reaction GeCl₃(NSi₂H₆)(g) → GeCl₂(NSi₂H₆)(g) + Cl(g); B2GP-PLYP-D3(BJ)//ωB97X-D3(BJ) (remark: not checked against measurements); bond dissociation energy D_0 3.88 eV
gas-phase dissociation MgEtCl → MgCl + C2H5; B2GP-PLYP-D3(BJ)//ωB97X-D3(BJ) (remark: not checked against measurements); bond dissociation energy D_0 2.33 eV
reaction GaCl₂I(g) → GaCl₂(g) + I(g); r2SCAN-D4//ωB97X-D3(BJ) (remark: not checked against measurements); bond dissociation energy D_0 2.87 eV
reaction SiH₃(OAc)(g) → SiH₃(g) + OAc(g); B2GP-PLYP-D3(BJ)//ωB97X-D3(BJ) (remark: not checked against measurements); bond dissociation energy D_0 4.83 eV
gas-phase dissociation Ta(NtBu)(NMe2)3 → Ta(NtBu)(NMe2)2 + NMe2; PBE0-D3(BJ)//ωB97X-D3(BJ) (remark: not checked against measurements); bond dissociation energy D_0 3.87 eV
the gas-phase dissociation nBu → nPr + CH2, parent molecule: butyl radical; PBE0-D3(BJ)//ωB97X-D3(BJ) (remark: not checked against measurements); bond dissociation energy D_0 4.15 eV
the gas-phase dissociation ScI2(OH) → ScI(OH) + I; CCSD(T)//ωB97X-D3(BJ) (remark: not checked against measurements); bond dissociation energy D_0 3.81 eV
gas-phase dissociation P(tBu)Cl2 → P(tBu)Cl + Cl; r2SCAN-D4//ωB97X-D3(BJ) (remark: not checked against measurements); bond dissociation energy D_0 3.43 eV
the gas-phase dissociation ZrEtCl3 → ZrEtCl2 + Cl; ωB97M-V//ωB97X-D3(BJ) (remark: not checked against measurements); bond dissociation energy D_0 5.07 eV
reaction B(NH₂)₂(g) → B(NH₂)(g) + NH₂(g); ωB97M-V//ωB97X-D3(BJ) (remark: not checked against measurements); bond dissociation energy D_0 3.81 eV
the gas-phase dissociation ZnMe(GeH3) → ZnMe + GeH3; CCSD(T)//ωB97X-D3(BJ) (remark: not checked against measurements); bond dissociation energy D_0 2.98 eV
gas-phase dissociation RhMeCl → RhMe + Cl; r2SCAN-D4//ωB97X-D3(BJ) (remark: not checked against measurements; a ground state's spin is unsure); bond dissociation energy D_0 3.46 eV
gas-phase dissociation Se(OEt)2 → Se(OEt) + OEt; CCSD(T)//ωB97X-D3(BJ) (remark: not checked against measurements; a structure keeps a stray imaginary mode); bond dissociation energy D_0 2.51 eV
the gas-phase dissociation RuF2(OH) → RuF2 + OH; CCSD(T)//ωB97X-D3(BJ) (remark: not checked against measurements); bond dissociation energy D_0 2.40 eV
the gas-phase dissociation OMCTS → C7H21O4Si4 (SMILES C[Si]1O[Si](C)(C)O[Si](C)(C)O[Si](C)(C)O1) + CH3, parent molecule: octamethylcyclotetrasiloxane; r2SCAN-D4//ωB97X-D3(BJ) (remark: not checked against measurements); bond dissociation energy D_0 3.78 eV
the gas-phase dissociation GaFCl2 → GaFCl + Cl; B2GP-PLYP-D3(BJ)//ωB97X-D3(BJ) (remark: not checked against measurements); bond dissociation energy D_0 4.09 eV
gas-phase dissociation Ta(O)Me2 → TaMe2 + O; PBE0-D3(BJ)//ωB97X-D3(BJ) (remark: not checked against measurements); bond dissociation energy D_0 8.20 eV
gas-phase dissociation CrO2HEt → CrO2Et + H; PBE0-D3(BJ)//ωB97X-D3(BJ) (remark: not checked against measurements; the double hybrid and the other functionals disagree); bond dissociation energy D_0 2.02 eV
gas-phase dissociation InMe2(PH3) → InMe2 + PH3; CCSD(T)//ωB97X-D3(BJ) (remark: not checked against measurements); bond dissociation energy D_0 0.23 eV
reaction In(SH)₃(g) → In(SH)₂(g) + SH(g); CCSD(T)//ωB97X-D3(BJ) (remark: not checked against measurements); bond dissociation energy D_0 3.06 eV
reaction TaCl₂(NH₂)(g) → TaCl₂(g) + NH₂(g); CCSD(T)//ωB97X-D3(BJ) (remark: not checked against measurements; a ground state's spin is unsure); bond dissociation energy D_0 4.39 eV
reaction SnF(OH)(g) → SnF(g) + OH(g); r2SCAN-D4//ωB97X-D3(BJ) (remark: not checked against measurements); bond dissociation energy D_0 4.07 eV
reaction AlCl₂(PH₃)(g) → AlCl(PH₃)(g) + Cl(g); ωB97M-V//ωB97X-D3(BJ) (remark: not checked against measurements); bond dissociation energy D_0 3.21 eV
the gas-phase dissociation C3H8 → nPr + H, parent molecule: propane; r2SCAN-D4//ωB97X-D3(BJ) (remark: not checked against measurements); bond dissociation energy D_0 4.06 eV
reaction CrOBr₂(g) → CrBr₂(g) + O(g); CCSD(T)//ωB97X-D3(BJ) (remark: not checked against measurements; some of this molecule's thresholds have a large triples correction; spin-contaminated); bond dissociation energy D_0 4.99 eV
gas-phase dissociation GaMe(NH2)2 → Ga(NH2)2 + CH3; PBE0-D3(BJ)//ωB97X-D3(BJ) (remark: not checked against measurements); bond dissociation energy D_0 3.26 eV
the gas-phase dissociation TaOCl3 → TaOCl2 + Cl; r2SCAN-D4//ωB97X-D3(BJ) (remark: not checked against measurements); bond dissociation energy D_0 4.93 eV
gas-phase dissociation NiCpF → NiCp + F; B2GP-PLYP-D3(BJ)//ωB97X-D3(BJ) (remark: not checked against measurements); bond dissociation energy D_0 4.64 eV
the gas-phase dissociation MgMeCl → MgMe + Cl; B2GP-PLYP-D3(BJ)//ωB97X-D3(BJ) (remark: not checked against measurements); bond dissociation energy D_0 4.84 eV
the gas-phase dissociation Co(allyl)(CO)3 → Co(allyl)(CO)2 + CO; PBE0-D3(BJ)//ωB97X-D3(BJ) (remark: not checked against measurements); bond dissociation energy D_0 1.05 eV
the gas-phase dissociation BH3(SMe2) → BH3 + Me2S; B2GP-PLYP-D3(BJ)//ωB97X-D3(BJ) (remark: not checked against measurements); bond dissociation energy D_0 1.00 eV
gas-phase dissociation GaMe2(NMe2) → GaMe(NMe2) + CH3; PBE0-D3(BJ)//ωB97X-D3(BJ) (remark: not checked against measurements); bond dissociation energy D_0 3.18 eV